{"formula": "Sr5Al6", "sg": "P-6m2", "case": "neutral Sr vacancy (5-fold site), 33-atom cell", "xc": "HISS", "density of states within about 0.4 eV of the Fermi level [states/eV per atom]": 0.554}